r²SCAN gives Hf₃Si₂ in P4/mbm, no. 127 an E_f of -0.84 eV per atom.